{"compound": "the reaction Ir(EtCp)(chd)* → Ir(EtCp)* + chd* on Ir(111) precovered with 7.4 O per nm²", "system": "1.61 nm² cell, chd: 1,3-cyclohexadiene", "method": "harmonic transition-state theory on optB88-vdW//rev-vdW-DF2", "remark": "the same calculation in rev-vdW-DF2 missed its lab check on clean surfaces' barriers; includes a transfer of charge that depends on the cell, and is probably overstated; an adsorbed state may be short-lived; DFT didn't follow the whole path; may be too fast, as any rise to the separated fragments isn't counted", "lg(k_fwd/s⁻¹) at 200 °C": -0.2, "lg(k_fwd/s⁻¹) at 300 °C": 1.9, "lg(k_fwd/s⁻¹) at 400 °C": 3.5}
{"compound": "amorphous mixed oxide of indium, gallium and zinc in the atomic proportions 2:1:3", "system": "nearest metal to an H on metal at interstitial H (charge -1)", "method": "r2SCAN", "remark": "such values missed their lab check, which had only other elements; a learned potential made the glass; some sites include a lasting rearrangement of the glass; most sites probably have a lower form", "average absolute ¹¹⁵In quadrupole coupling constant C_Q over 6 sites occupied by In [MHz]": 333, "¹¹⁵In quadrupole coupling e²qQ/h (C_Q), smallest magnitude among 6 sites occupied by In [MHz]": 121, "maximum magnitude of the ¹¹⁵In quadrupolar coupling constant C_Q over 6 In sites [MHz]": 470, "1σ width of the distribution of indium-115 quadrupolar coupling (C_Q) magnitudes over 6 In sites [MHz]": 117, "site-averaged ¹¹⁵In quadrupolar coupling magnitude abs(C_Q) over 3 sites bonded to 4 O and 1 H [MHz]": 357, "site-averaged ¹¹⁵In quadrupolar coupling magnitude abs(C_Q) over 3 sites bonded to 5 O and 1 H [MHz]": 309}
{"compound": "Si0.5Ge0.5(100)-(2×1), with one H on each dimer atom, then modified (added HCl: 3.3 per nm²)", "system": "recoil ejection of SiHCl from the surface, kick along the outward normal to the group SiHCl as a whole, which has 2 Si-Ge bonds to the surface and whose Si lies 3.49 Å below the highest atom, 1.22 nm² cell at 0 K, one trajectory after a recoil of 5.953 eV", "method": "r2SCAN molecular dynamics", "PE gain (t = 244 fs) [eV]": 3.80}
{"compound": "biaxially strained (−3.0%) clean Si(001)-(2×1)", "system": "neutral In atom on Si's site, lateral cell area of 2.22 nm²", "method": "r2SCAN+rVV10", "average In–host bond length, ninth atomic layer [Å]": 2.50}
{"compound": "zinc-blende ZnSe", "system": "antisite Se on the Zn sublattice (SeZn), in the q = +2 charge state", "method": "r2SCAN", "Bader charge on a single Se atom at 0.0 Å from the defect centre [e]": 0.36, "Se Bader charge (mean of 4 atoms, 2.6 Å from defect centre) [e]": -0.53, "Zn Bader charge (mean of 11 atoms, 4.1 Å from defect centre) [e]": 0.80}
{"compound": "amorphous In-Zn-O with In:Zn = 5:1", "system": "O atom (bonded to 4 In at 2.08 to 2.26 Å), pristine, quenched model 7", "method": "LAK on r2SCAN geometries", "remark": "such values missed their lab check; a learned potential made the glass", "oxygen-17 quadrupolar coupling C_Q [MHz]": -2.08}
{"compound": "amorphous mixed oxide of indium, gallium and zinc in the atomic proportions 2:1:2", "system": "In atom (bonded to 6 O; 3.95 Å from the defect) at two interstitial H from a split H2 (charge 0; as one H on metal and a hydroxyl; the metals nearest to either H are Zn at 1.6 Å, In at 2.7 Å, In at 2.8 Å, Zn at 2.8 Å and In at 3.1 Å)", "method": "r2SCAN", "remark": "not checked against measurements; a learned potential made the glass; with the core hole its sign may differ", "initial-state In 1s core-level binding energy shift relative to the In average in the defect-free film [eV]": -0.45, "In 1s BE shift (initial state only, same atom, defective minus pristine) [eV]": 0.09}
{"compound": "rutile germanium oxide", "system": "Ge-site Hg (HgGe), charge +1, spin 1/2, about D2h symmetry, nucleus: Hg with 6 O at 2.00 to 2.08 Å, part of the defect and with the most spin", "method": "r2SCAN on HSE06 geometries", "N↑ − N↓ in the atom's Voronoi cell [electrons]": 0.244}
{"compound": "Zr in place of Hf at the 180° domain wall on (010) in polar orthorhombic (Pca21) Hf0.5Zr0.5O2", "system": "with the tetragonal pattern kept and the polar layers in register, cations ordered in planes that alternate along c, at -1% biaxial strain across the polar axis, charge 0, defect at (0, 0, 0) of the non-polar parent's cell, one defect per 53 Å² of wall, wall moving with oxygen staying in its cation tetrahedron", "method": "LDA on r2SCAN+rVV10 geometries", "remark": "not checked against measurements; may be far too low, as this method favours a form midway through the step", "energy barrier for the DW to step through the point defect, easy direction of motion [eV]": 0.008, "activation energy of the single wall step that crosses the defect, taken in the harder direction [eV]": 0.048, "domain-wall motion barrier without the defect, for the same wall area [eV]": 0.025}
{"compound": "amorphous silicon nitride with excess silicon and 13 at.% incorporated H (SiN:H, simulated as Si52N56H16)", "system": "reaction Si-Si + H2 → Si-H + H-Si of one molecule with one Si-Si bond, at one 2.6 Å bond picked for a low transition state, with the attacked Si bonded to 2 N and 2 Si, and the leaving Si to 1 N and 3 Si at angles of 109°, 112° and 126° to the bond, in the product", "method": "r2SCAN+rVV10", "remark": "the glass is a bond-switching model", "attacked-Si Bader charge [e]": 2.26, "q_Bader(leaving Si) [e]": 1.66, "q_Bader(attacking H of the molecule) [e]": -0.66, "Bader charge q(H) of the transferred atom [e]": -0.67}
{"compound": "reaction Ti(N(CH3)2)4* → Ti(N(CH3)2)3* + N(CH3)2* on Si-terminated C54-TiSi2(111) precovered with 3.9 N(CH3)2 per nm²", "system": "lateral cell area: 1.82 nm²", "method": "harmonic transition-state theory on optB88-vdW//rev-vdW-DF2", "remark": "the same calculation in rev-vdW-DF2 missed its lab check on clean surfaces' barriers; the search may have missed a lower arrangement of the layer; may be too fast, as any rise to the separated fragments isn't counted", "lg(k_fwd/s⁻¹) at 200 °C": -14.2, "lg(k_fwd/s⁻¹) at 300 °C": -9.9, "lg(k_fwd/s⁻¹) at 400 °C": -6.8, "log10(reaction probability per collision from the gas) at 300 °C, site blocking by the layer ignored": -21.2}
{"compound": "one O atom on freestanding graphene with a single-ring hole passivated by 6 F atoms, one on each rim atom", "method": "r2SCAN+rVV10", "remark": "only between two bound sites, not for getting free", "ZPE correction to the penetration barrier, from the adsorbed state [eV]": 0.00}
{"compound": "cubic titanium mononitride", "space_group": "Fm-3m", "system": "square-microfaceted, densely packed step (type A) on the (111) surface, terminated by Ti atoms,, single-layer height, without reconstruction", "method": "RPBE on rescaled PBEsol geometries", "remark": "not checked against measurements; a single point with large forces left, so relaxing it would change the energy; the unreconstructed terrace may be unstable against steps; not resolved from the numerical error", "step-step repulsion strength A (energy per length A/w² at step spacing w) [meV Å]": -386}
{"compound": "4H-SiC", "space_group": "P63mc", "system": "P on Si's site next to vanadium (V, which isn't a vacancy) on Si's site, 4H polytype, charge +1, spin 1/2, on the quasi-cubic site of Si and the quasi-cubic site of Si, about C1 symmetry, nucleus: Si with 4 C at 1.87 to 1.89 Å, 3.15 Å from the atom with the most spin", "method": "PBEsol on HSE06 geometries", "remark": "the isotropic part lacks core polarization", "A_iso(²⁹Si) [MHz]": -36.3, "A_dip(²⁹Si) (A∥ = A_iso + 2A_dip) [MHz]": -1.96}
{"compound": "otherwise clean GaN(11-20) surface", "system": "reaction N2H4(g) + H* → N2H3* + H2(g) (exchange with a surface group; the molecule's H atom bonds to the surface group's H atom, and the rest of the molecule stays on the surface) at a surface Ga atom, lateral cell size 1.14 nm²", "method": "r2SCAN+rVV10", "hydrogen-hydrogen distance at the transition state for the bond the reaction forms [Å]": 0.90, "TS bond length of the scissile N-H bond [Å]": 1.63, "TS bond length of the scissile Ga-H bond [Å]": 1.95, "lower bound on the magnitude of the TS imaginary frequency [cm-1]": 418}
{"compound": "hexagonal dipalladium silicide", "space_group": "P-62m", "system": "W diffusion by exchange with a vacancy, substituting for Pd, as a complex with a vacant Pd site", "method": "RPBE on r2SCAN geometries", "remark": "not checked against measurements; activation energies built on it missed their lab check", "migration energy along [001] [eV]": 1.42, "upper limit on the migration energy for diffusion in all three dimensions [eV]": 1.87, "energy of the highest solute–vacancy exchange transition state above the lowest-energy solute–vacancy pair [eV]": 1.42}
{"compound": "C", "space_group": "Fd-3m", "system": "Mg on C's site next to a vacancy of C, charge +1, spin 3/2, about C2h symmetry, nucleus: C with 4 C at 1.49 to 1.55 Å, 1.49 Å from the atom with the most spin, mean of 2 alike", "method": "DD-PBE0 on HSE06 geometries", "remark": "a state with opposed spins is lower; the ground state is unsure", "A_iso(¹³C) [MHz]": -5.48, "axial component b of the carbon-13 hyperfine tensor (A∥ = a + 2b) [MHz]": 0.57, "N↑ − N↓ in the atom's Voronoi cell [electrons]": -0.002}
{"compound": "amorphous mixed oxide of indium, gallium and zinc in the atomic proportions 3:2:1", "system": "O atom (bonded to 1 In and 2 Ga; 3.90 Å from the defect) at an O vacancy (charge +2; the missing O was bonded to 2 In, 1 Ga and 1 Zn; nearest metals In at 2.3 Å, In at 2.3 Å, Ga at 2.3 Å, Zn at 2.4 Å and Ga at 3.6 Å)", "method": "HSE06 on r2SCAN geometries", "remark": "such values missed their lab check; a learned potential made the glass; includes a lasting rearrangement of the glass", "oxygen-17 quadrupolar coupling C_Q [MHz]": 4.73}
{"compound": "hydroxylated bixbyite Y2O3(111), with 3.1 bridging OH per nm²", "system": "surface Y atom (bonded to 5 O, and to Cl of the adsorbate; 1.5 Å below the adsorbate-free surface's top heavy atom; one of 3 alike) beside reacted SiMe3Cl (split into C3H9Si (on O) and Cl (on Y)), coverage 0.52 per nm²", "method": "HSE06 ΔSCF on r2SCAN+rVV10 geometries", "remark": "its lab check passed, but had no case like this; its calibration, in a metal, may not carry over; other products may be lower; less sure for a transition metal in a compound", "Y 3d5/2 binding energy (referenced to the vacuum level of the adsorbate-free surface, calibrated to one measured line) [eV]": 160.51}
{"compound": "antimony tritelluride", "system": "Sb recoil, tetradymite-type (R-3m), 6-fold Te coordination of the PKA, 140 atoms, 0 K, r2SCAN+rVV10 lattice constants, PKA direction [-1 0.13 0.87 0.07] in four-index hexagonal notation, 18° from the nearest PKA→neighbour bond vector, passing 0.9 Å from the Te atom 2.8 Å along its path, one run with E_PKA = 32.6 eV", "method": "RPBE on r2SCAN geometries", "remark": "not checked against measurements", "E_stored (relaxed defect configuration) [eV]": 3.08}
{"compound": "cubic aluminium arsenide", "space_group": "F-43m", "system": "under [211] uniaxial tensile stress", "method": "RPBE", "true stress at 1% tensile strain [GPa]": 1.02, "true stress at 2.5% tensile strain [GPa]": 2.53, "true stress at 5% tensile strain [GPa]": 4.96, "true stress at 7.5% tensile strain [GPa]": 7.17, "true stress at 10% tensile strain [GPa]": 9.14, "true stress at 12.5% tensile strain [GPa]": 10.8}
{"compound": "O_i defect in amorphous In-Ga oxide, cation ratio In:Ga = 1:1", "system": "site hosting a peroxo group at defect charge 0, one O having Ga and In neighbors at 2.00 and 2.16 Å respectively, its partner three In at 2.22, 2.34 and 2.53 Å", "method": "r2SCAN", "remark": "a learned potential made the glass; not checked against measurements, and a related check on crystals missed; one site in one model; includes a lasting rearrangement of the glass", "transition level (0/2-) above E_v [eV]": 0.73}
{"compound": "unmodified copper (100)", "system": "ordered monolayer of the thiol C6H5F9S (R-SH → RS* + ½ H2, R = 1H,1H,2H,2H-perfluorohexyl), grafting density 2.25 molecules/nm², 1 per simulation cell", "method": "r2SCAN+rVV10 on rev-vdW-DF2 geometries", "remark": "not checked against measurements; without the metal adatoms that real thiolates bind", "grafting energy per molecule from the vapour onto the ungrafted surface (favourable when negative) [eV]": -2.32}
{"compound": "MoSi2(s) formation via Mo(PF3)6(g) + 4 SiHCl3(g) → MoSi2(s) + 2 SiCl4(g) + 6 PF3(g) + 4 HCl(g)", "method": "rev-vdW-DF2", "remark": "this method missed its lab check, putting depositions too far uphill", "electronic contribution to the reaction energy [eV]": 4.61, "reaction free energy ΔG(T = 200 °C, p_i = 1 bar for each gas) [eV]": -0.88, "reaction free energy ΔG(T = 300 °C, p_i = 1 bar for each gas) [eV]": -1.91, "reaction free energy ΔG(T = 400 °C, p_i = 1 bar for each gas) [eV]": -2.94}
{"compound": "orthorhombic silicon carbodiimide nitride", "space_group": "Aea2", "system": "Si-site Mo (MoSi)", "method": "DD-RSH-CAM", "closest molybdenum–nitrogen distance, charge state -1 [Å]": 2.03, "Δr(Mo) from the lattice site, q = -1 [Å]": 0.41, "closest molybdenum–nitrogen distance, charge state -2 [Å]": 2.09, "Δr(Mo) from the lattice site, q = -2 [Å]": 0.64, "closest molybdenum–nitrogen distance, charge state -4 [Å]": 1.84, "Δr(Mo) from the lattice site, q = -4 [Å]": 0.96}
{"compound": "H-covered Si(001)-(2×1) with rebonded SB step edges, apart from the reacting sites", "system": "reaction SiH3Cl(g) → SiH2Cl* + H* (dissociative adsorption) at the two atoms of the upper terrace's last dimer (bare Si and bare Si), lateral cell area of 4.73 nm²", "method": "HSE06-D3(BJ)//r2SCAN+rVV10 with a ωB97M-V cluster correction", "remark": "not checked against measurements", "ΔE_ads before reaction (negative if bound) [eV]": -0.38, "ΔE_rxn from the separated reactants to the product [eV]": -2.38}
{"compound": "α-cristobalite SiO2(101) with 4.9 single silanols per nm²", "system": "adsorbed product of the step O-VO(OiPr)2* + H → O-VO(OiPr)(OCMe2)* + H2 (earlier: VO(OiPr)3 binds at O-H and loses OiPr as iPrOH), coverage 0.61 per nm²", "method": "r2SCAN on r2SCAN+rVV10 geometries", "remark": "the product may have lower forms", "change in vacuum level on adsorption (after minus before) [eV]": -0.38}
{"compound": "amorphous In-Zn oxide (In:Zn = 1:3)", "system": "O atom (bonded to 2 In and 1 Zn; 3.46 Å from the defect) at interstitial H (charge -1; as a hydroxyl; nearest metals In at 2.5 Å, Zn at 2.5 Å, Zn at 2.6 Å, Zn at 2.6 Å and Zn at 2.7 Å)", "method": "LAK on r2SCAN geometries", "remark": "such values missed their lab check; a learned potential made the glass; it may ionize in a larger cell; metals trap two of the electrons, and in HSE06 such forms are almost never as stable as charge +1; includes a lasting rearrangement of the glass", "oxygen-17 quadrupolar coupling C_Q [MHz]": 4.30}
{"compound": "c-boron nitride", "system": "Si in an interstitial position (Si_i), minimum-energy geometry along the jump path", "method": "PBEsol", "remark": "a rival form or path lies close; not checked against measurements", "lowest principal elastic dipole moment at charge +2 and E_F = E_v (positive sign: defect expands the lattice) [eV]": 35.2, "P_2 (principal elastic dipole components ordered P_1 ≤ P_2 ≤ P_3, positive = expansive), q = +2, E_F = E_VBM [eV]": 36.4, "most positive principal value of the elastic dipole tensor for charge state +2, Fermi level pinned at the VBM (positive for an expansive defect) [eV]": 60.9}
{"compound": "amorphous In-Ga-O with In:Ga = 2:1", "system": "O atom (bonded to 2 In and 1 Ga; 1.64 Å from the defect) at interstitial H (charge +1; as a hydroxyl; nearest metals Ga at 2.3 Å, In at 2.4 Å, Ga at 2.6 Å, In at 3.0 Å and In at 3.4 Å)", "method": "HSE06 on r2SCAN geometries", "remark": "such values missed their lab check; a learned potential made the glass; the sign means little, as η is near 1", "oxygen-17 quadrupolar coupling C_Q [MHz]": 2.50}
{"compound": "silicon dangling bond with two Si neighbors and one O neighbor, near the interface between Si(001) and HfO2", "system": "0.4 Å into the Si from interface 1, the upper (001) face of Si against HfO2, total charge 0, reaction: Si-H + H2O → Si-OH + H2", "method": "RPBE", "remark": "one path at one site in one model; not checked against measurements", "product-state energy referenced to the isolated neutral passivated defect and gaseous H2O [eV]": 0.06}
{"compound": "hexagonal Ti2AlN", "space_group": "P63/mmc", "system": "N-site Rh (RhN)", "method": "PBEsol on r2SCAN geometries", "remark": "not checked against measurements", "dissolution energy of Rh with bulk Rh and N2 as reference states [eV]": 7.50}